Calculated properties

r²SCAN run on Ti6AlBi2 (P-62m) finished: Im ε_inter at ħω = 3 eV = 12, Im ε_inter at ħω = 5 eV = 10
r²SCAN run on PdPt2Au8 (C2/m) finished: Im ε_inter at ħω = 0.5 eV = 106, Im ε_inter at ħω = 0.75 eV = 30, Im ε_inter at ħω = 1 eV = 22, Im ε_inter at ħω = 1.25 eV = 22, Im ε_inter at ħω = 1.5 eV = 20, Im ε_inter at ħω = 2 eV = 17
r²SCAN run on La2Ru2Al (Immm) finished: Im ε_inter at ħω = 3 eV = 20, Im ε_inter at ħω = 5 eV = 6.5
r²SCAN run on Ca2Cu2In (Immm) finished: Im ε_inter at ħω = 0.5 eV = 50, Im ε_inter at ħω = 0.75 eV = 70, Im ε_inter at ħω = 1 eV = 60, Im ε_inter at ħω = 1.25 eV = 38, Im ε_inter at ħω = 1.5 eV = 17, Im ε_inter at ħω = 2 eV = 8.0
r2SCAN+rVV10 run on Y6SbTe5 (C2/m) finished: Im ε_inter at ħω = 0.5 eV = 16, Im ε_inter at ħω = 0.75 eV = 4.0, Im ε_inter at ħω = 1 eV = 2.2, Im ε_inter at ħω = 1.25 eV = 1.8, Im ε_inter at ħω = 1.5 eV = 1.7, Im ε_inter at ħω = 2 eV = 2.3
r²SCAN run on Sc4SiC2Sb (P-6m2) finished: Im ε_inter at ħω = 0.5 eV = 14, Im ε_inter at ħω = 0.75 eV = 12, Im ε_inter at ħω = 1 eV = 8.2, Im ε_inter at ħω = 1.25 eV = 17, Im ε_inter at ħω = 1.5 eV = 24, Im ε_inter at ħω = 2 eV = 15
r²SCAN run on Ba2MgSn (Fm-3m) finished: Im ε_inter at ħω = 3 eV = 4.9, Im ε_inter at ħω = 5 eV = 3.1
r²SCAN run on Y3Mg3PdSi2 (P-62m) finished: Im ε_inter at ħω = 3 eV = 13, Im ε_inter at ħω = 5 eV = 6.8
r²SCAN run on La2CuZn3Ge4 (P-4m2) finished: Im ε_inter at ħω = 3 eV = 16, Im ε_inter at ħω = 5 eV = 7.9
r²SCAN run on SrCa2Mg3 (P4/mmm) finished: Im ε_inter at ħω = 3 eV = 5.2, Im ε_inter at ħω = 5 eV = 1.8
r²SCAN run on Zr2MoAl3 (R-3m) finished: Im ε_inter at ħω = 3 eV = 15, Im ε_inter at ħω = 5 eV = 9.0
r²SCAN run on YPd6O8 (Fm-3m) finished: Im ε_inter at ħω = 0.5 eV = 3.0, Im ε_inter at ħω = 0.75 eV = 1.9, Im ε_inter at ħω = 1 eV = 1.5, Im ε_inter at ħω = 1.25 eV = 0.84, Im ε_inter at ħω = 1.5 eV = 0.63, Im ε_inter at ħω = 2 eV = 5.7
r²SCAN run on HfNi4Zn (F-43m) finished: Im ε_inter at ħω = 0.5 eV = 137, Im ε_inter at ħω = 0.75 eV = 58, Im ε_inter at ħω = 1 eV = 43, Im ε_inter at ħω = 1.25 eV = 47, Im ε_inter at ħω = 1.5 eV = 34, Im ε_inter at ħω = 2 eV = 16
r²SCAN run on CaMnNiP2 (I-4m2) finished: Im ε_inter at ħω = 0.5 eV = 26, Im ε_inter at ħω = 0.75 eV = 23, Im ε_inter at ħω = 1 eV = 18, Im ε_inter at ħω = 1.25 eV = 21, Im ε_inter at ħω = 1.5 eV = 17, Im ε_inter at ħω = 2 eV = 12
r²SCAN run on ZrNiPdAl (P63mc) finished: Im ε_inter at ħω = 0.5 eV = 26, Im ε_inter at ħω = 0.75 eV = 33, Im ε_inter at ħω = 1 eV = 22, Im ε_inter at ħω = 1.25 eV = 15, Im ε_inter at ħω = 1.5 eV = 14, Im ε_inter at ħω = 2 eV = 13
r2SCAN+rVV10 run on In2Ta3Te6 (R32) finished: Im ε_inter at ħω = 0.5 eV = 3.5, Im ε_inter at ħω = 0.75 eV = 1.5, Im ε_inter at ħω = 1 eV = 3.5, Im ε_inter at ħω = 1.25 eV = 9.8, Im ε_inter at ħω = 1.5 eV = 9.5, Im ε_inter at ħω = 2 eV = 11